DFT results

Calculations on a (100) slab of triclinic Na6O24P4Si2ZnZr3 [P1, triclinic] with r2SCAN+rVV10 yield a surface energy of 0.95 J/m².

With r2SCAN meta-GGA, we obtain for hexagonal Al72CoLa23 [P-6m2, hexagonal] (nonmagnetic calculation) a density of 4.08 g/cm³, a cohesive energy of 4.10 eV/atom and a states at Fermi level of 0.405 per eV per atom.